Simulation summary

crystal	system	theory	remark	result
hydroxylated α-Al2O3(0001) with a bridging OH density of 15.3 nm⁻²	band of the antisymmetric Si-C stretch of CH3 bonded to Si (mixed with the Al-O stretch of OH bonded to two Al; rock of CH3 bonded to Si; 2 modes per cell) at the reacting site before the step O-SiMe3* + TiCl4 → O-TiCl3* + SiMe3Cl (earlier: SiMe3(NMe2) binds at O-H and loses NMe2 as HNMe2), 1.4 nm² cell	PBEsol	not checked against measurements	infrared intensity per cell for polarization perpendicular to the surface 30 km/mol
SiO2(101) (α-cristobalite, 4.9 single silanols/nm²)	band of the bend of OH bonded to Si (one mode per cell) at the reacting site after the step O-SiMe3* + InMe3 → O-InMe2* + SiMe4 (earlier: SiMe3(NMe2) binds at O-H and loses NMe2 as HNMe2), 1.6 nm² cell	PBEsol	not checked against measurements; another conformer than in r2SCAN+rVV10; the product may have lower forms; rough, from few k-points	integrated IR absorption intensity per cell, summed over both in-plane polarisations 17 km/mol
Si(100)-(2×1) with the dangling bond of each dimer atom saturated by H	band of the C-C stretch of CH3 bonded to C (mixed with the rock of CH3 bonded to C; the 3rd highest in wavenumber of 3 such; 4 modes per cell) at the reacting site after the step Si-H* + Hf(NEt2)4 → Si-Hf(NEt2)3* + HNEt2, 1.2 nm² cell	rev-vdW-DF2	not checked against measurements; the product may have lower forms	infrared intensity per cell for polarization perpendicular to the surface 1.9 km/mol
Ru(0001) with no preadsorbed species	band of the C-H stretch of CH3 bonded to Si (the higher in wavenumber of 2 such; one mode per cell) at the reacting site after the step SiMe3* → SiMe2* + Me* (earlier: SiMe3(NMe2) dissociates at its bond to NMe2), 1.0 nm² cell	rev-vdW-DF2	not checked against measurements; the product may have lower forms	infrared intensity per cell for polarization perpendicular to the surface 2.9 km/mol
β-Si3N4(0001) covered with NH2 (6.0 nm⁻²) and NH (6.0 nm⁻²)	band of the N-C stretch of CH2 bonded to C and N (mixed with the rock of CH3 bonded to C; C-C stretch of CH3 bonded to C; one mode per cell) at the reacting site after the step N-Hf(NH2)(NEtMe)2* + NH3 → N-Hf(NH2)2(NEtMe)* + HNEtMe (earlier: Hf(NEtMe)4 binds at N-H and loses NEtMe as HNEtMe, then NH3 replaces the grafted group's NEtMe with NH2, releasing HNEtMe), 1.5 nm² cell	rev-vdW-DF2	not checked against measurements; the product may have lower forms	infrared intensity per cell for polarization perpendicular to the surface 0.0 km/mol